Computed values

Compound, Space group, System, Method, Net moment [μB/atom]
Co2PdNi, I-4m2, "(100) surface, 3.6 Å film", PBEsol, 1.20
Co3Ni (100), "Pmmn, #59", 11.9 Å film, r2SCAN+rVV10, 1.53
IrIn2O6 (001), "P42/mnm, #136", 14.7 Å film, HSE06, 0.26
TiVRuSn (110), "F-43m, #216", 4.4 Å film, vdW-DF-cx, 0.74